Simulation summary

[PBEsol on r²SCAN+rVV10 geometries] wurtzite-phase Al0.67Sc0.33N(0001) layer between two tungsten (110) contacts held at the same potential, 8 cation planes thick, ordered alloy with zigzag chains of the rarer cation, bcc W strained to fit the film, abrupt single-domain model, polarized from bottom to top, with one N moved from the film's outermost layer into the electrode at the top interface, one per 83 Å², neutral cell (remark: not checked against measurements): energy change on moving that nitrogen atom into the electrode = 1.90 eV
[r²SCAN+rVV10] (0001)-oriented wurtzite Al0.67Sc0.33N between short-circuited ruthenium-terminated RuAl(001) electrodes, 8 cation planes thick, ordered alloy with zigzag chains of the rarer cation, CsCl-type RuAl strained to fit the film, abrupt single-domain model, polarized from bottom to top, with one N moved from the film's outermost layer into the electrode at the bottom interface, one per 83 Å², neutral cell (remark: not checked against measurements; the electrode is strained by up to 5.5%): energy change on moving that nitrogen atom into the electrode = 2.09 eV, defect-induced change in total Bader electron population of the bottom electrode's host atoms = -0.51, Bader electron transfer from the defect to the top electrode atoms = 0.40, Q_Bader (moved N) = -1.60 e, z-depth of the moved N relative to the electrode's first metal plane (positive into the electrode) = 3.09 Å
[spin-polarized r²SCAN+rVV10 on geometries relaxed without spin] wurtzite-phase AlN(0001) film with top and bottom RuAl(110) electrodes shorted together, 8 cation planes thick, CsCl-type RuAl strained to fit the film, abrupt single-domain model, polarized from bottom to top, with one N moved from the film's outermost layer into the electrode at the top interface, one per 83 Å², neutral cell (remark: not checked against measurements; the electrode is strained by up to 6.2%; an electrode reconstructed): energy change on moving that nitrogen atom into the electrode = 2.82 eV